DFT results

chlorine-doped α-Ga2O3 (R-3c), 4.17% O-site substitution, 2.6×10²¹ cm⁻³, neutral dopants arranged periodically, cell fixed to the undoped r2SCAN cell by r²SCAN (remark: not checked against measurements) => average relative change in lattice parameter for an unconstrained cell 1.540 %, Δc/c upon cell relaxation 1.601 %, fractional change in lattice spacing normal to c if the supercell were relaxed 1.510 %, solute lattice expansion coefficient (linear strain per solute number density) 5.94 Å^3, computed bandgap shift caused solely by the dopants' lattice strain -0.516 eV
B-doped GaN (P63mc, 2.78% of Ga sites substituted, 1.2×10²¹ cm⁻³), neutral dopants arranged periodically, cell fixed to the undoped r2SCAN cell by r²SCAN (remark: not checked against measurements) => average relative change in lattice parameter for an unconstrained cell -0.516 %, Δc/c upon cell relaxation -0.526 %, fractional change in lattice spacing normal to c if the supercell were relaxed -0.512 %, solute lattice expansion coefficient (linear strain per solute number density) -4.23 Å^3, computed bandgap shift caused solely by the dopants' lattice strain 0.104 eV
heavily doped InGaZnO4 (R3m) in which 1.4×10²¹ germanium atoms per cm³ replace 11.1% of the zinc atoms, layered crystal, Ga and Zn never sharing a layer, neutral dopant supercell, cell not relaxed after doping (undoped r2SCAN lattice), m site by r²SCAN (remark: not checked against measurements) => average relative change in lattice parameter for an unconstrained cell 0.368 %, Δc/c upon cell relaxation 0.570 %, fractional change in lattice spacing normal to c if the supercell were relaxed 0.266 %, solute lattice expansion coefficient (linear strain per solute number density) 2.70 Å^3, computed bandgap shift caused solely by the dopants' lattice strain -0.048 eV
InSb (F-43m) with Mg on 3.12% of the In sites (4.5×10²⁰ cm⁻³), periodic array of neutral dopants, at the undoped r2SCAN+rVV10 lattice by r²SCAN (remark: not checked against measurements) => average relative change in lattice parameter for an unconstrained cell -0.071 %, solute lattice expansion coefficient (linear strain per solute number density) -1.56 Å^3, computed bandgap shift caused solely by the dopants' lattice strain 0.013 eV
ZnTe (F-43m) with In replacing 1.56% of the Zn atoms (2.8×10²⁰ cm⁻³), periodically repeated neutral impurities, r2SCAN+rVV10 lattice of the pure host by r²SCAN (remark: not checked against measurements) => average relative change in lattice parameter for an unconstrained cell 0.211 %, solute lattice expansion coefficient (linear strain per solute number density) 7.61 Å^3, computed bandgap shift caused solely by the dopants' lattice strain -0.032 eV